Calculated properties

Ta$_2$VB$_4$ (Immm) by DFT (r2SCAN) -> Fermi-level DOS projected onto Ta 5d orbitals (per eV per Ta atom) 0.44, Fermi-level DOS projected onto V 3d orbitals (per eV per V atom) 1.22, Fermi-level DOS projected onto B 2p orbitals (per eV per B atom) 0.062
Y$_4$GeSe$_3$ (I4/mmm) by DFT (r2SCAN) -> Fermi-level DOS projected onto Y 4d orbitals (per eV per Y atom) 0.55, Fermi-level DOS projected onto Ge 4s orbitals (per eV per Ge atom) 0.003, Fermi-level DOS projected onto Ge 4p orbitals (per eV per Ge atom) 0.13, Fermi-level DOS projected onto Se 4p orbitals (per eV per Se atom) 0.060
Ho$_2$RuB$_6$ (Pbam) by DFT (r2SCAN) -> Fermi-level DOS projected onto Ho 5d orbitals (per eV per Ho atom) 0.19, Fermi-level DOS projected onto Ru 4d orbitals (per eV per Ru atom) 0.15, Fermi-level DOS projected onto B 2p orbitals (per eV per B atom) 0.033
La2RhSe (Cmcm) by r2SCAN+rVV10 -> Fermi-level DOS projected onto La 5d orbitals (per eV per La atom) 0.99, Fermi-level DOS projected onto La 4f orbitals (per eV per La atom) 0.11, Fermi-level DOS projected onto Rh 4d orbitals (per eV per Rh atom) 0.32, Fermi-level DOS projected onto Se 4p orbitals (per eV per Se atom) 0.077
Mg4In2N (I41/amd) by DFT (r2SCAN) -> Fermi-level DOS projected onto In 5s orbitals (per eV per In atom) 0.022, Fermi-level DOS projected onto In 5p orbitals (per eV per In atom) 0.33, Fermi-level DOS projected onto N 2p orbitals (per eV per N atom) 0.062
Gd$_2$Re$_2$C$_3$ (C2/m) by DFT (r2SCAN) -> Fermi-level DOS projected onto Gd 5d orbitals (per eV per Gd atom) 0.29, Fermi-level DOS projected onto Gd 4f orbitals (per eV per Gd atom) 0.030, Fermi-level DOS projected onto Re 5d orbitals (per eV per Re atom) 0.59, Fermi-level DOS projected onto C 2p orbitals (per eV per C atom) 0.14
LiPu$_2$Br$_6$ (P$\bar{3}$1m) by r2SCAN+rVV10 -> Fermi-level DOS projected onto Pu 6d orbitals (per eV per Pu atom) 0.084, Fermi-level DOS projected onto Pu 5f orbitals (per eV per Pu atom) 3.37, Fermi-level DOS projected onto Br 4p orbitals (per eV per Br atom) 0.038
Ni$_2$MnGe (P4/mmm) by DFT (r2SCAN) -> Fermi-level DOS projected onto Ni 3d orbitals (per eV per Ni atom) 0.43, Fermi-level DOS projected onto Mn 3d orbitals (per eV per Mn atom) 0.35, Fermi-level DOS projected onto Ge 4s orbitals (per eV per Ge atom) 0.052, Fermi-level DOS projected onto Ge 4p orbitals (per eV per Ge atom) 0.32